DFT results

r²SCAN+rVV10 gives the interface between Pt(111) and tetragonal zirconia-type HfO2(001) an equilibrium interfacial distance d0 of 2.02 Å.
r²SCAN+rVV10 predicts that the interface between Pt(001) and rutile-type TiO2(110) has an equilibrium interfacial distance d0 of 1.75 Å.
r²SCAN+rVV10 predicts that Rh(001) on MoO3(100) (molybdite structure) has an equilibrium interfacial distance d0 of 1.67 Å.
r²SCAN+rVV10 gives Na(110) on YF3(010) (β-YF3 structure) an equilibrium interfacial distance d0 of 2.23 Å.
r²SCAN+rVV10 predicts that the interface between Pd(111) and Li2O(111) has an equilibrium interfacial distance d0 of 2.31 Å.
r²SCAN+rVV10 gives the interface between Ag(111) and Sr-terminated SrSnO3(010) an equilibrium interfacial distance d0 of 2.75 Å.
r²SCAN+rVV10 gives the interface between Au(111) and baddeleyite-type HfO2(001) an equilibrium interfacial distance d0 of 2.07 Å.
r²SCAN+rVV10 predicts that the interface between Pd(111) and YAlO3(100) has an equilibrium interfacial distance d0 of 1.95 Å.
r²SCAN+rVV10 predicts that Pt(111) on K-ended KMgF3(001) (cubic perovskite structure) has an equilibrium interfacial distance d0 of 3.09 Å.
r²SCAN+rVV10 gives the interface between Cr(110) and LaScO3(010) an equilibrium interfacial distance d0 of 1.36 Å.
r²SCAN+rVV10 predicts that the interface between Ir(111) and BaWO4(101) has an equilibrium interfacial distance d0 of 2.29 Å.
r²SCAN+rVV10 predicts that the interface between Ag(111) and corundum-type Al2O3(0001) has an equilibrium interfacial distance d0 of 2.30 Å.
r²SCAN+rVV10 predicts that the interface between Cr(110) and ZnGa2O4(001) has an equilibrium interfacial distance d0 of 1.27 Å.
r²SCAN+rVV10 gives AgMg(110) on HfO2(111) (baddeleyite structure) an equilibrium interfacial distance d0 of 1.71 Å.
r²SCAN+rVV10 predicts that the interface between Ir(111) and SnO2-terminated BaSnO3(001) has an equilibrium interfacial distance d0 of 2.16 Å.
r²SCAN+rVV10 gives the interface between Bi(0001) and corundum-type Al2O3(11−20) an equilibrium interfacial distance d0 of 2.58 Å.